Compound, Case, Functional, Exfoliation energy from HSE06 with the Tkatchenko–Scheffler correction [meV/Å^2]
1T-Sc₂CCl₂, "scheme: MBD-FI, parts: layers", HSE06+TS (on r2SCAN+rVV10's structures), 31.1